Calculated properties

According to SevenNet-0 (machine-learned potential), Ge₃Se₂O₄ in #1 has a B0 of 26 GPa.
At the r2SCAN meta-GGA level, CoMg4 in Pm-3m shows a B0 of 45 GPa.
At the GGA-PBEsol level, LiNbO3-type ZnSnO₃ in #161 shows a B0 of 186 GPa.
At the SevenNet-0 (machine-learned potential) level, Cu₂SiO₃ in #36 shows a B0 of 54 GPa.
According to GGA-PBEsol, ZrMnGe₂ in #129 has a B0 of 135 GPa.
According to GGA-PBEsol, InNiGe in #216 has a B0 of 104 GPa.
According to PET-OMat-S (machine-learned potential), RuCo₅Cu₂ in #187 has a B0 of 187 GPa.
At the SevenNet-l3i5 (machine-learned potential) level, Mg2VO4 in Fd-3m shows a B0 of 152 GPa.